DFT results

compound; space group; case; functional; remark; conduction-band effective mass [mₑ]
C10H34N4Rb2O22P4; #2; -; HSE06+D3; doubtful; 5.31
W2MoS4Te2; Cm; +2% uniaxial strain along [010]; optB88-vdW; doubtful; 0.75
InAlPAs; #156; [1-100] axis strained uniaxially by -1.5%; r2SCAN+D3(BJ); -; 0.37
Pb2CdS2Se; #44; shear strain of +2.25% between the [001] and [100] directions; DFT-PBEsol; -; 0.17
SrY2Se4; #10; -; DFT (LDA); -; 0.42
In2AlGaSe6; P1; +1.5% uniaxial strain along [001]; DFT-PBEsol; -; 0.13
C11H15AuCl2N2O2; #1; -; HSE06+D3(BJ); doubtful; 4.07
Ba4SnBr10; #87; -; DFT-HSE06; -; 1.37
C9H5N; #2; -; HSE06+D3(BJ); doubtful; 1.86
C2F3N; #36; under 3 GPa pressure; rVV10; -; 1.93
HfO2; #62; -; DFT-PBEsol; -; 0.61
LaY4ScO9; #8; -; SCAN; -; 1.25